Computed values

Formula  Space group  Method  Heat of formation [eV atom⁻¹]
RbMgAuTe₂  Cmme  PET-MAD-S 1.6 (machine-learned potential)  -0.90